First-principles data

Formula & Case & Method & (100) surface energy γ for the lowest-energy termination at the carbon-rich limit [J/m²] \\
\hline
Hf2SnC MAX phase & face: (1 0 0), rich: C & r2SCAN & 1.66 \\